r2SCAN+rVV10 run on potassium actinium tin sulfide (K3Ac3SnS8) (space group No. 166) finished: theoretical smallest direct gap including spin–orbit coupling (SOC) = 1.16 eV
r2SCAN+rVV10 run on thallium thorium chloride (TlThCl5) (space group No. 71) finished: theoretical smallest direct gap including spin–orbit coupling (SOC) = 4.20 eV
DFT-r2SCAN run on MgTeO4 (space group Cmmm) finished: theoretical smallest direct gap including spin–orbit coupling (SOC) = 1.66 eV
DFT-r2SCAN run on calcium zinc hafnium nitride (CaZnHf2N4) (space group No. 63) finished: theoretical smallest direct gap including spin–orbit coupling (SOC) = 1.26 eV
DFT-r2SCAN run on lithium thallium fluoride (Li4TlF7) (space group No. 216) finished: theoretical smallest direct gap including spin–orbit coupling (SOC) = 4.47 eV
DFT-r2SCAN run on rubidium barium protactinium oxide (RbBaPaO4) (space group No. 107) finished: theoretical smallest direct gap including spin–orbit coupling (SOC) = 3.28 eV
r2SCAN+rVV10 run on cesium protactinium selenide (Cs3PaSe8) (space group No. 121) finished: theoretical smallest direct gap including spin–orbit coupling (SOC) = 1.36 eV
r2SCAN+rVV10 run on RbBiZnSe3 (space group P21/m) finished: theoretical smallest direct gap including spin–orbit coupling (SOC) = 1.53 eV
DFT-r2SCAN run on Na2PtH2F8 (space group No. 12) finished: theoretical smallest direct gap including spin–orbit coupling (SOC) = 2.87 eV
r2SCAN+rVV10 run on radium strontium bromide (Ra4SrBr10) (space group No. 87) finished: theoretical smallest direct gap including spin–orbit coupling (SOC) = 4.78 eV
r2SCAN+rVV10 run on strontium silver telluride (SrAg2Te2) (space group No. 15) finished: theoretical smallest direct gap including spin–orbit coupling (SOC) = 1.32 eV
r2SCAN+rVV10 run on ordered BeI1.5Cl0.5 (space group No. 8) finished: theoretical smallest direct gap including spin–orbit coupling (SOC) = 4.65 eV
r2SCAN+rVV10 run on Cs2SnSb2S6 (space group No. 147) finished: theoretical smallest direct gap including spin–orbit coupling (SOC) = 1.64 eV
r2SCAN+rVV10 run on 2MC-Sb5O7I finished: theoretical smallest direct gap including spin–orbit coupling (SOC) = 2.80 eV [measured: optical gap 3.3 eV (2MC, single crystal, 298 K, optical absorption edge)]
DFT-r2SCAN run on Ca2HgO2Cl2 (space group No. 12) finished: theoretical smallest direct gap including spin–orbit coupling (SOC) = 4.04 eV
DFT-r2SCAN run on cobalt scandium telluride (CoScTe) (space group No. 216) finished: theoretical smallest direct gap including spin–orbit coupling (SOC) = 1.30 eV